DFT results

* InGaZnO₄ quenched into the amorphous state at 270 K ps⁻¹, O vacancy (charge +1; the missing O was bonded to 3 In and 1 Ga; nearest metals In at 2.1 Å, In at 2.3 Å, Ga at 2.7 Å, In at 2.8 Å and In at 3.6 Å): LAK on r2SCAN geometries (remark: not checked against measurements; a learned potential made the glass; it may ionize in a larger cell; this form is never the stable one in HSE06) standard deviation of the whole ESR pattern from In, Ga and H hyperfine splittings 539.7 mT, standard deviation of the whole ESR pattern from In, Ga and H hyperfine splittings (without the nucleus that adds most) 27.5 mT, participation ratio of the spin (as a share of a cell of about 170 atoms) 0.033